First-principles data

Compound & System & Method & Remark & Result \\
\hline
scission of surface-bound HCOOH into surface-bound HCO and OH on Ir(100) & - & harmonic transition-state theory on optB88-vdW//rev-vdW-DF2 & the same calculation in rev-vdW-DF2 missed its lab check on barriers & log₁₀ of the forward rate constant k$_f$ (s⁻¹) at 200 °C 9.6; log₁₀ of the forward rate constant k$_f$ (s⁻¹) at 300 °C 9.9; log₁₀ of the forward rate constant k$_f$ (s⁻¹) at 400 °C 10.2; base-10 logarithm of the per-site reverse rate constant in s⁻¹ at 300 °C and unit coverages 5.1; log10 of the reactive sticking probability at 300 °C -0.1 \\
HCOOH* → CHOH* + O* on EtCp-precovered Rh(111) (1.9 EtCp/nm²) & slab cell with a surface area of 1.57 nm² & harmonic transition-state theory on r2SCAN+rVV10//rev-vdW-DF2 & the same calculation in rev-vdW-DF2 missed its lab check on clean surfaces' barriers; the slab's lower magnetic state isn't used & log₁₀ of the forward rate constant k$_f$ (s⁻¹) at 200 °C 2.5; log₁₀ of the forward rate constant k$_f$ (s⁻¹) at 300 °C 4.2; log₁₀ of the forward rate constant k$_f$ (s⁻¹) at 400 °C 5.5; base-10 logarithm of the per-site reverse rate constant in s⁻¹ at 300 °C and unit coverages 6.6 \\
reaction HI* → H* + I* on Ru(0001) precovered with 1.3 dmpd per nm² & 1.59 nm² cell, dmpd: 2,4-dimethylpentadienyl & harmonic transition-state theory on RPBE//rev-vdW-DF2 & an adsorbed state may be short-lived; the saddle is mainly another motion than the bond's breaking & log₁₀ of the forward rate constant k$_f$ (s⁻¹) at 200 °C 10.7; log₁₀ of the forward rate constant k$_f$ (s⁻¹) at 300 °C 11.1; log₁₀ of the forward rate constant k$_f$ (s⁻¹) at 400 °C 11.3 \\
Mo(C$_6$H$_6$)$_2$* → Mo(C$_6$H$_6$)* + C$_6$H$_6$* on silicon-terminated tetragonal MoSi$_2$(112) with 19.4 preadsorbed Mo/nm² & slab cell with a surface area of 1.65 nm² & harmonic transition-state theory on RPBE//rev-vdW-DF2 & the surface itself rearranges; an adsorbed state may be short-lived; the barrier may be far too high, as the path may not begin at the reactant's lowest pose; only an estimate, as no saddle converged; may be too fast, as any rise to the separated fragments isn't counted & log₁₀ of the forward rate constant k$_f$ (s⁻¹) at 200 °C -6.4; log₁₀ of the forward rate constant k$_f$ (s⁻¹) at 300 °C -3.1; log₁₀ of the forward rate constant k$_f$ (s⁻¹) at 400 °C -0.7 \\
reaction Mo((CH3)3CN)2Cl2* → Mo(CH3C(CH2)(CH3)N)((CH3)3CN)Cl2* + H* on Mo(110) precovered with 11.4 H per nm² & slab cell with a surface area of 1.75 nm² & harmonic transition-state theory on RPBE//rev-vdW-DF2 & may be too fast, as any rise to the separated fragments isn't counted & log₁₀ of the forward rate constant k$_f$ (s⁻¹) at 200 °C 3.1; log₁₀ of the forward rate constant k$_f$ (s⁻¹) at 300 °C 4.7; log₁₀ of the forward rate constant k$_f$ (s⁻¹) at 400 °C 5.9; decadic logarithm of the reactive sticking coefficient at 300 °C in the absence of blocking by the layer -8.9 \\
dissociation of adsorbed SiF$_3$ into adsorbed SiF$_2$ and F on the Co/Si-terminated CoSi$_2$(110) surface & - & harmonic transition-state theory on r2SCAN+rVV10//rev-vdW-DF2 & the same calculation in rev-vdW-DF2 missed its lab check on barriers & log₁₀ of the forward rate constant k$_f$ (s⁻¹) at 200 °C 7.1; log₁₀ of the forward rate constant k$_f$ (s⁻¹) at 300 °C 8.1; log₁₀ of the forward rate constant k$_f$ (s⁻¹) at 400 °C 8.8; base-10 logarithm of the per-site reverse rate constant in s⁻¹ at 300 °C and unit coverages 11.4 \\
reaction Al(C2H5)(acac)* → Al(C2H5)* + acac* on Al/Cu-terminated θ-CuAl2(101) & acac: acetylacetonate & harmonic transition-state theory on r2SCAN+rVV10//rev-vdW-DF2 & the same calculation in rev-vdW-DF2 missed its lab check on barriers & log₁₀ of the forward rate constant k$_f$ (s⁻¹) at 200 °C 1.0; log₁₀ of the forward rate constant k$_f$ (s⁻¹) at 300 °C 3.5; log₁₀ of the forward rate constant k$_f$ (s⁻¹) at 400 °C 5.2; base-10 logarithm of the per-site reverse rate constant in s⁻¹ at 300 °C and unit coverages 6.9 \\
CH$_3$CHCH$_2$N(CH$_3$)CH$_3$* → CH$_3$N(CH$_3$)CH$_2$CHCH$_2$* + H* on the Ni/Si-terminated NiSi(010) surface (lattice parameters b < a < c) & - & harmonic transition-state theory on r2SCAN+rVV10//rev-vdW-DF2 & the same calculation in rev-vdW-DF2 missed its lab check on barriers & log₁₀ of the forward rate constant k$_f$ (s⁻¹) at 200 °C -2.8; log₁₀ of the forward rate constant k$_f$ (s⁻¹) at 300 °C -0.1; log₁₀ of the forward rate constant k$_f$ (s⁻¹) at 400 °C 1.8; base-10 logarithm of the per-site reverse rate constant in s⁻¹ at 300 °C and unit coverages -5.1 \\
reaction Al(CH3)3* → Al(CH3)2* + CH3* on Al-terminated RuAl(100) precovered with 2.5 Me-amd per nm² & 1.61 nm² cell, Me-amd: N,N'-dimethylacetamidinate & harmonic transition-state theory on optB88-vdW//rev-vdW-DF2 & the same calculation in rev-vdW-DF2 missed its lab check on clean surfaces' barriers; the layer rearranges into a higher form than its reference, and a lower one may exist & log₁₀ of the forward rate constant k$_f$ (s⁻¹) at 200 °C 3.8; log₁₀ of the forward rate constant k$_f$ (s⁻¹) at 300 °C 5.5; log₁₀ of the forward rate constant k$_f$ (s⁻¹) at 400 °C 6.6; base-10 logarithm of the per-site reverse rate constant in s⁻¹ at 300 °C and unit coverages 6.1 \\
the reaction Ti(CH3)2Cp2* → Ti(CH3)Cp2* + CH3* on Si-terminated C54-TiSi2(111) precovered with 17.6 Ti per nm² & 1.82 nm² cell & harmonic transition-state theory on r2SCAN+rVV10//rev-vdW-DF2 & the same calculation in rev-vdW-DF2 missed its lab check on clean surfaces' barriers; the program warned about an electronic state; it may split as it lands; a lower path, on which other bonds change too, may exist; only an estimate, as no saddle converged; may be too fast, as any rise to the separated fragments isn't counted & log₁₀ of the forward rate constant k$_f$ (s⁻¹) at 200 °C 9.8; log₁₀ of the forward rate constant k$_f$ (s⁻¹) at 300 °C 10.6; log₁₀ of the forward rate constant k$_f$ (s⁻¹) at 400 °C 11.2 \\
loss of the CH3CH(CH2)CH3 ligand from Al(CH3CH(CH2)CH3)Cl2* to form AlCl2* and CH3CH(CH2)CH3* on the Al-terminated (100) surface of NiAl & - & harmonic transition-state theory on RPBE//rev-vdW-DF2 & the barrier may be far too high, as the top wasn't joined to the reactant; no saddle, as the path falls straight to the products & log₁₀ of the forward rate constant k$_f$ (s⁻¹) at 200 °C 6.3; log₁₀ of the forward rate constant k$_f$ (s⁻¹) at 300 °C 7.4; log₁₀ of the forward rate constant k$_f$ (s⁻¹) at 400 °C 8.2; base-10 logarithm of the per-site reverse rate constant in s⁻¹ at 300 °C and unit coverages 6.9; log10 of the reactive sticking probability at 300 °C 0.0 \\